First-principles data

[RPBE] MnFePdSi(110) surface (space group #216), 8.2 Å thin film: net magnetic moment = 1.24 μB per atom
[DFT-PBE] KMnP (space group P4/nmm), (100) surface, 9.5 Å film (remark: not the ground state): net magnetic moment = 0.75 μB per atom